DFT results

Calculations on Mo2C (R-3m) with r2SCAN yield a mean Mo Bader volume of 14.1 Å³ and a mean C Bader volume of 8.9 Å³.

With r2SCAN, we obtain for AlCuZr (P-62m) a mean Zr Bader volume of 15.2 Å³, a mean Cu Bader volume of 22.3 Å³ and a mean Al Bader volume of 12.1 Å³.

With r2SCAN, we obtain for NiFe$_2$ (Pnma) a mean Fe Bader volume of 11.2 Å³ and a mean Ni Bader volume of 12.0 Å³.

With r2SCAN, we obtain for ZnCo$_6$Zr$_5$ (Immm) a mean Zr Bader volume of 13.8 Å³, a mean Co Bader volume of 17.3 Å³ and a mean Zn Bader volume of 14.9 Å³.

Calculations on beta-SeO2 (Pmc21) with r²SCAN+rVV10 yield a mean Se Bader volume of 14.0 Å³ and a mean O Bader volume of 13.9 Å³.

With r2SCAN, we obtain for AlNi$_2$Sc (P6$_3$/mmc) a mean Sc Bader volume of 10.5 Å³, a mean Ni Bader volume of 17.8 Å³ and a mean Al Bader volume of 10.7 Å³.

With r2SCAN, we obtain for SnAgSr$_2$ (P4/mmm) a mean Sr Bader volume of 21.2 Å³, a mean Ag Bader volume of 37.1 Å³ and a mean Sn Bader volume of 46.1 Å³.

With r2SCAN, we obtain for CuFe$_2$Ge$_2$ (Pmma) a mean Fe Bader volume of 11.2 Å³, a mean Cu Bader volume of 12.1 Å³ and a mean Ge Bader volume of 16.6 Å³.

With r²SCAN+U, we obtain for Cr$_2$NiPbO$_8$ (P-3m1) a mean Pb Bader volume of 20.3 Å³, a mean Ni Bader volume of 8.5 Å³, a mean Cr Bader volume of 7.2 Å³ and a mean O Bader volume of 15.5 Å³.

Calculations on Li3Tb2ErSe6 (C2/m) with r2SCAN yield a mean Li Bader volume of 4.1 Å³, a mean Tb Bader volume of 16.6 Å³, a mean Er Bader volume of 15.4 Å³ and a mean Se Bader volume of 36.1 Å³.

Calculations on NiFeV4O12 (C2) with r²SCAN+U yield a mean Ni Bader volume of 8.9 Å³, a mean Fe Bader volume of 9.3 Å³, a mean V Bader volume of 7.4 Å³ and a mean O Bader volume of 15.7 Å³.

Calculations on GaBa$_2$Ge$_3$ (Fmmm) with r2SCAN yield a mean Ba Bader volume of 28.8 Å³, a mean Ga Bader volume of 24.2 Å³ and a mean Ge Bader volume of 28.6 Å³.

With r2SCAN, we obtain for AlMg$_{14}$Sb (Amm2) a mean Mg Bader volume of 15.5 Å³, a mean Al Bader volume of 47.6 Å³ and a mean Sb Bader volume of 46.8 Å³.

With r2SCAN, we obtain for Pb2ZrTiO6 (Cm) a mean Pb Bader volume of 20.6 Å³, a mean Zr Bader volume of 10.0 Å³, a mean Ti Bader volume of 7.3 Å³ and a mean O Bader volume of 13.3 Å³.

Calculations on PdCo$_2$Zr$_2$Hf$_5$ (P4/mbm) with r2SCAN yield a mean Hf Bader volume of 17.5 Å³, a mean Zr Bader volume of 19.3 Å³, a mean Co Bader volume of 20.5 Å³ and a mean Pd Bader volume of 25.1 Å³.

With r²SCAN+rVV10, we obtain for Ba$_2$Si$_2$Te$_5$ (Pna2$_1$) a mean Ba Bader volume of 28.4 Å³, a mean Si Bader volume of 16.8 Å³ and a mean Te Bader volume of 42.6 Å³.